First-principles data

- GeCS$_{4}$ [I$\bar{4}$, tetragonal]: PBEsol compression modulus 35 GPa
- vacancy-ordered double perovskite rubidium hexabromostannate(IV), ε$_{biax}$ = -1.5% in the (001) plane: r2SCAN conduction-band effective mass 0.35 m_0
- niobium disulphide, 2D sheet: revPBE work function φ 6.00 eV
- Sn3Zn3As4 [P-42m], at 2 GPa: PET-OMat-S (machine-learned potential) (remark: doubtful: it relaxed to a cell whose proportions differ from the given one's by over 8%) V/N 25.4 Å3/atom